First-principles data

a-SiO2 with 4.1 surface OH sites per nm², band of the O-H stretch of hydrogen-bonded OH bonded to Si (the 3rd highest in wavenumber of 3 such; one mode per cell) at the reacting site after the step O-H* + SiMe3(OMe) → O-SiMe2(OMe)* + CH4, cell area 1.5 nm² by r2SCAN+rVV10 (remark: one small patch, and a learned potential made the glass; the product may have lower forms) → mean bond length ⟨r⟩ of the stretching bonds 0.991 Å, longitudinal Cartesian force constant between the bonded atoms 36.3 eV/Å², H···O hydrogen-bond length 1.66 Å
Zn substituting for Al at the Σ3 (111)[1-10] symmetric tilt grain boundary in IrAl with the CsCl structure, solute coverage of one atom per 0.62 nm² by PBEsol (remark: not checked against measurements; the fracture surfaces are metastable) → Rice-Wang change in work of separation per solute atom, solute at its most stable site on either fracture surface (negative if embrittling) -0.01 eV
hydroxylated m-HfO2(-111), 2.3 terminal OH nm⁻² and 2.3 bridging OH nm⁻², ordered monolayer of the aminosilane C14H16F17NSi (O-H* + R-SiMe2(NMe2) → O-SiMe2R* + HNMe2, R = 1H,1H,2H,2H-perfluorodecyl), 2.29 molecules/nm², 1 per cell by r2SCAN+rVV10 on rev-vdW-DF2 geometries (remark: this kind of calculation missed its lab check; such changes were mostly too negative) → vacuum level shift ΔE_vac on coating, excluding band bending 0.86 eV
a Ga vacancy near the interface of pseudomorphic Al0.5Ga0.5N on GaN(0001), 3.6 Å into the GaN from interface 1, the Ga face, (0001), of GaN against Al0.5Ga0.5N, at a site bonded to 4 N by HISS (remark: one site in one model; the defect moves or rebonds away from this site; includes a wider rearrangement of the stack; the same calculation in HSE06 missed its lab check) → effective correlation energy U for defect charge q = +3 0.85 eV
alpha-Al2O3 (#167), Mo_i defect, charge +1, spin 1/2, about Ci symmetry, nucleus: Mo with 6 O at 2.12 to 2.14 Å and 2 Al at 2.26 Å, part of the defect and with the most spin by r2SCAN on HSE06 geometries → spin density integrated over the atom's Voronoi cell 0.760 electrons
clean Cu(111), Cl atom (in Cl2MoO; bonded to Mo, and to Cu of the surface; one of 2 alike) of the adsorbed product of the step MoO2Cl2 → MoOCl2* + O*, adsorbed at an areal density of 1.14/nm² by r2SCAN ΔSCF on r2SCAN+rVV10 geometries (remark: not checked against measurements; not fully relaxed in its magnetic state; the product may have lower forms) → Cl 2p3/2 binding energy shift relative to Cl bonded to Mo in gas-phase MoO2Cl2 (work function of the adsorbate-free surface added) -2.93 eV, Cl 2p3/2 BE shift, initial-state part (adsorbate-free surface WF added, reference: Cl bonded to Mo in gas-phase MoO2Cl2) -0.11 eV, Cl 2p3/2 BE shift due to final-state effects, referenced to Cl bound to Mo in MoO2Cl2 vapor (WF of the adsorbate-free surface added to the BE) -2.82 eV
Si (001) (2×1 phase, H-capped elsewhere), band of the symmetric Ge-H stretch of GeH3 bonded to Ge (one mode per cell) at the reacting site after the step Ge2H6(g) → GeH3* + GeH3* (at the two atoms of one dimer (bare Si and bare Ge)), cell area 2.4 nm² by rev-vdW-DF2 (remark: the product may have lower forms) → harmonic vibrational wavenumber ν̃ 2040 cm⁻¹
wurtzite AlN with Ca on 16.7% of the cation sites and Ti on 16.7% of the cation sites, (0001) film at 0% biaxial strain, one quasi-random Al32Ca8Ti8N48 cell, uniform polarization reversal through the layered hexagonal structure by PBEsol (remark: the same calculation in r2SCAN+rVV10 missed its lab check; real films switch at far lower fields) → Ec (intrinsic, max. path slope, forward) 27.8 MV/cm, homogeneous-switching coercive field from the path's steepest slope, backward 26.2 MV/cm
amorphous Ga-Zn mixed oxide with a molar Ga-to-Zn ratio of 1:5, O atom (neighbours Ga at 1.84 Å (which has 4 O), Zn at 1.90 Å (4 O), Zn at 1.98 Å (4 O)), sample 2, generated by quenching, no defect introduced, smeared by 1 eV, energy axis anchored to the peak position measured for ZnO by LAK with a full core hole on r2SCAN geometries (remark: such values missed their lab check; a learned potential made the glass) → onset energy of the oxygen K-edge NEXAFS spectrum at the 0.25 Mb level 532.02 eV, intensity-weighted mean energy of the O K-edge absorption (528–548 eV) 538.29 eV, position of the 1st of 3 absorption peaks at the O K edge 533.7 eV, O K-edge absorption peak energy (2nd of 3 peaks) 537.0 eV, position of the 3rd of 3 oxygen K-edge X-ray absorption peaks 539.5 eV
zinc-blende InP (F-43m), Pd on In's site, in its lowest form at each charge by r2SCAN (remark: the spin is unsure) → V_rel (q = 0) -12.5 Å3, formation energy sensitivity to equibiaxial tensile strain in the (001) plane for the defect with charge 0, ∂E_form/∂ε 48 meV/%, formation energy change per unit tensile strain under [110] uniaxial stress, defect charge 0 24 meV/%
WSi2 (I4/mmm), F migration by the interstitial mechanism, in the fastest direction, within the (001) plane by r2SCAN + harmonic transition-state theory (remark: not checked against measurements; most of the impurity would be trapped at vacancies, so a measured diffusivity would be lower) → common logarithm of the diffusion constant in m² s⁻¹ at 100 °C -12.3, common logarithm of the diffusion constant in m² s⁻¹ at 400 °C -9.8, common logarithm of the diffusion constant in m² s⁻¹ at 800 °C -8.7, Arrhenius activation energy Ea of diffusion at 400 °C 0.41 eV, common logarithm of the diffusion frequency factor D₀ in m²/s at 400 °C -6.8
low-density a-InGaZnO4 (ρ = 5.53 g/cm³), O atom (of a hydroxyl; neighbours Ga at 1.90 Å (which has 5 O), Zn at 2.10 Å (4 O), Zn at 2.13 Å (4 O); H at 0.993 Å; 0.99 Å from the defect) at interstitial H (charge +1; as a hydroxyl; nearest metals Ga at 2.3 Å, Zn at 2.4 Å, Zn at 2.5 Å, Zn at 2.5 Å and Ga at 2.9 Å) by HSE06 ΔSCF on r2SCAN geometries (remark: a learned potential made the glass; without the cell's charged background, about 0.2 eV higher per unit of positive charge) → O 1s BE shift vs. mean O BE of the defect-free film 1.61 eV